Computed values

Calculations on WTaO₄ in P6̄m2, hexagonal (biaxial ε_∥ = -1.5%, (0001) plane) with optB86b-vdW yield a density of states within about 0.2 eV of the Fermi level of 0.498 states/eV per atom.
With DFT (r2SCAN), we obtain for Cd₃Zr in Pm3̄m, cubic a density of states within about 0.2 eV of the Fermi level of 0.763 states/eV per atom and a mean Fermi velocity of 4.221 10⁵ m/s.
With DFT (LDA), we obtain for Au3In in P-6m2 a density of states within about 0.2 eV of the Fermi level of 0.259 states/eV per atom.
Calculations on ordered Zr₀.₅Ti₀.₅GeSi in F222, orthorhombic (biaxial ε_∥ = -1.5%, (001) plane) with DFT-PBEsol yield a density of states within about 0.2 eV of the Fermi level of 0.363 states/eV per atom, an energy relative to the unstrained cell of 6.963 meV/atom and a mean in-plane stress, positive in tension of -4.750 GPa.